{"compound": "Rh(C2H4)2* on Al/Rh-terminated RhAl(110) precovered with 11.9 Al*/nm²", "system": "surface cell area 1.01 nm²", "method": "rev-vdW-DF2", "shortest bond from adsorbate Rh to surface Al [Å]": 2.44, "longest Rh-C bond length within the adsorbate [Å]": 2.29, "C-C bond length within the adsorbate [Å]": 1.39}